Simulation summary

According to PBEsol, Pb₂HfTiO₆ [Pmm2] (+1% (100) biaxial strain) has a longest Pb bond length in the first coordination shell of 2.899 Å and a lattice strain perpendicular to the (100) planes of -0.702 %. At the PBEsol level, Pb₂ZrTiO₆ [Amm2] shows a longest Pb bond length in the first coordination shell of 2.652 Å.